Computed values

Task: estimate the PBE0-D3(BJ)/SMD//B3LYP-D4 result for the aqueous cleavage of the Si-O bond of Si(OH)3-OSi(OH)3 (a cluster model of SiO2) by H3PO4 (3 further explicit waters, etchant at 1 mol/L, an alternative to the lowest path found, associative path) (remark: this method missed its lab check).
Answer: largest free energy barrier at 25 °C measured from the reactants or any preceding minimum 76.1 kJ/mol

Q: What does ωB97M-V/C-PCM//B3LYP-D4 give for silicon–carbon bond cleavage by the F⁻ ion in water for SiC or SiCO modeled as the cluster SiF3-CH2Si(OH)3 (3 additional explicit water molecules, 1 M etchant, associative mechanism) (remark: this method missed its lab check)?
A: The ΔG‡ at 25 °C (maximum rise in G from the reactants or any prior on- or off-path minimum) is 125.0 kJ/mol and the log10 of the Eyring rate constant per bond (s⁻¹) at 25 °C and 1 M etchant is -9.1.

Q: What does DLPNO-CCSD(T)/CBS//B3LYP-D4 plus ωB97M-V/SMD solvation give for acid hydrolysis of the Si–N bond in the silicon nitride cluster model SiF3-N(SiH3)2 by H3O⁺ in aqueous solution (explicit solvation +1 H₂O, etchant 1 mol·L⁻¹, associative alternative to the lowest path located) (remark: this method missed its lab check; with so few waters the barrier may be far off; ωB97M-V's Si-N barriers are far below those from measured etch rates)?
A: The largest free energy barrier at 25 °C measured from the reactants or any preceding minimum is 91.5 kJ/mol.

Q: What does r²SCAN-D4/SMD//B3LYP-D4 give for HF2⁻ attack on a Ti(OH)3-OTi(OH)3 cluster representing TiO2 with Ti–O bond rupture in aqueous medium (with 2 extra explicit water molecules and 1 M etchant, route where the new group first attaches to the metal) (remark: this method missed its lab check; the metal has fewer neighbors than in many solids, so may react far more easily than its film; the metal may hold too few waters; ωB97M-V's barriers on metals are below measured ones; forms with a further bridge, which can be much lower, were left out)?
A: The largest free energy barrier at 25 °C measured from the reactants or any preceding minimum is 40.2 kJ/mol and the log10 of the Eyring rate constant per bond (s⁻¹) at 25 °C and 1 M etchant is 5.7.

Task: estimate the ωB97M-V/SMD//B3LYP-D4 result for the silicon nitride wet-etch step in which aqueous HF with H3PO4 breaks the Si-N bond of the model cluster Si(NHSiH3)(NH2)2-NH2 (associative reaction path, 1 M etchant as a preformed complex, 3 added explicit waters) (remark: this method missed its lab check; ωB97M-V's Si-N barriers are far below those from measured etch rates).
Answer: largest free energy barrier at 25 °C measured from the reactants or any preceding minimum 77.5 kJ/mol and log10 of the pseudo-first-order Eyring rate constant per bond in s⁻¹ at 25 °C and 1 mol/L preassociated etchant -0.8

Task: estimate the ωB97M-V/SMD//B3LYP-D4 result for Si–N bond scission in aqueous SiF3-NHCH3, a molecular model of SiCN, by H2O with the aid of H3PO4 (3 additional explicit water molecules, 1 M etchant, associative mechanism) (remark: this method missed its lab check; ωB97M-V's Si-N barriers are far below those from measured etch rates).
Answer: largest free energy barrier at 25 °C measured from the reactants or any preceding minimum 61.8 kJ/mol and log10 of the Eyring rate constant per bond (s⁻¹) at 25 °C and 1 M etchant 2.0

Task: estimate the r²SCAN-D4/SMD//B3LYP-D4 result for Ge-O bond breaking by acid hydrolysis (H3O⁺, aqueous) in the Ge(OH)3-OGe(OH)3 cluster model of GeO2 (no further explicit waters, etchant at 1 mol/L, associative path) (remark: this method missed its lab check; with so few waters the barrier may be far off).
Answer: largest free energy barrier at 25 °C measured from the reactants or any preceding minimum 62.6 kJ/mol and log10 of the Eyring rate constant per bond (s⁻¹) at 25 °C and 1 M etchant 1.8

Q: What does ωB97M-V/C-PCM//B3LYP-D4 give for the aqueous cleavage of the Si-P bond of SiH2(OH)-PH2 (a cluster model of phosphorus-doped silicon) by HF with H3O⁺ (associative reaction path, 1 M etchant as a preformed complex, 3 added explicit waters) (remark: this method missed its lab check)?
A: The largest free energy barrier at 25 °C measured from the reactants or any preceding minimum is 56.0 kJ/mol and the log10 of the pseudo-first-order Eyring rate constant per bond in s⁻¹ at 25 °C and 1 mol/L preassociated etchant is 3.0.

Task: estimate the PBE0-D3(BJ)/SMD//B3LYP-D4 result for the aqueous cleavage of the Si-O bond of Si(CH3)(OH)2-OSiH3 (a cluster model of a low-k organosilicate) by water (1 further explicit water, in pure water, an alternative to the lowest path found, associative path) (remark: this method missed its lab check).
Answer: largest free energy barrier at 25 °C measured from the reactants or any preceding minimum 125.0 kJ/mol

Task: estimate the ωB97M-V/C-PCM//B3LYP-D4 result for the aqueous reaction Ti(OH)3-OSi(OH)3 + H3PO4 (Ti–O cleavage, Ti silicate cluster model) (with 3 extra explicit water molecules and 1 M etchant, route where the new group first attaches to the metal) (remark: this method missed its lab check; the metal has fewer neighbors than in many solids, so may react far more easily than its film; the metal may hold too few waters; ωB97M-V's barriers on metals are below measured ones; forms with a further bridge, which can be much lower, were left out).
Answer: largest free energy barrier at 25 °C measured from the reactants or any preceding minimum 49.9 kJ/mol and log10 of the Eyring rate constant per bond (s⁻¹) at 25 °C and 1 M etchant 4.1

Q: What does ωB97M-V/SMD//B3LYP-D4 give for the aqueous cleavage of the Si-O bond of Si(CH3)2-O in the ring Si(CH3)2O(SiH2O)3 (a cluster model of a low-k organosilicate) by F⁻ (3 additional explicit water molecules, 1 M etchant, associative mechanism) (remark: this method missed its lab check)?
A: The largest free energy barrier at 25 °C measured from the reactants or any preceding minimum is 78.4 kJ/mol, the log10 of the Eyring rate constant per bond (s⁻¹) at 25 °C and 1 M etchant is -0.9 and the Eyring log(k_2/M⁻¹ s⁻¹) per bond at 25 °C and infinite dilution is -0.9.

Q: What does LC-ωPBE-D3(BJ)/SMD//B3LYP-D4 give for water-induced Si-C bond scission in the SiF3-CH2Si(OH)3 cluster model of SiC or SiCO in aqueous solution (alternative associative route rather than the lowest found, in neat water with 3 additional explicit waters) (remark: this method missed its lab check)?
A: The largest free energy barrier at 25 °C measured from the reactants or any preceding minimum is 162.2 kJ/mol.